Simulation summary

The (0001) facet of Bi3SbTe6 [#166] (outermost layer 4 Te, subsurface Bi3Sb, from the bulk band edges) was studied in HSE, where its electron affinity (EA) equals 4.41 eV.
The (001) facet of BaGd2O4 [#62] (outermost layer O, subsurface O and Ba, from the bulk band edges) was studied in r²SCAN, where its electron affinity (EA) equals 1.26 eV.
Within r²SCAN, the (001) facet of Ag2RhF5 [#63] (outermost layer AgF2, subsurface RhF, from the bulk band edges) is found to have an electron affinity (EA) of 5.67 eV.
The (10-10) facet of 6H-Ba3Cr2MoO9 (outermost layer 2 O, subsurface Ba2Cr2O2, from the bulk band edges) was studied in HSE, where its electron affinity (EA) equals 2.69 eV.
Within HSE, the (010) facet of BaCuSi2P3 [#11] (outermost layer BaCuP, subsurface SiP, from the bulk band edges) is found to have an electron affinity (EA) of 2.78 eV.
Within HSE, the (001) facet of Cd4TeSe2S [#121] (outermost layer a half-occupied layer of Cd, subsurface 2 Se, from the bulk band edges) is found to have an electron affinity (EA) of 4.31 eV.
Within r2SCAN+rVV10, the (001) facet of PbSe [#63] (outermost layer PbSe, subsurface PbSe, from the bulk band edges) is found to have an electron affinity (EA) of 3.78 eV. In experiments on PbSe (Fm-3m), the electron affinity is 4.2 eV.
The (010) facet of LiAlCl4 [#14] (outermost layer 2 Cl (out of AlCl3), subsurface AlCl (out of AlCl3) and Cl, from the bulk band edges) was studied in HSE, where its electron affinity (EA) equals 2.02 eV.
Within HSE, the (001) facet of C6H4Cl2CuN2S [#11] (outermost layer 2 H, subsurface a half-occupied layer of C and C2H2, from the bulk band edges) is found to have an electron affinity (EA) of 3.18 eV.
The (31-2) facet of Bi2MgO4 [#12] (outermost layer Bi, subsurface O, from the bulk band edges) was studied in HSE, where its electron affinity (EA) equals 2.64 eV.
The (10-10) facet of La3MnGa5O14 [#150] (outermost layer O, subsurface La, from the bulk band edges) was studied in r2SCAN+U, where its electron affinity (EA) equals 3.64 eV.
The (101) facet of C5H6N3NaO7 [#11] (outermost layer Na, subsurface H2N, from the bulk band edges) was studied in r2SCAN+rVV10, where its electron affinity (EA) equals 4.24 eV.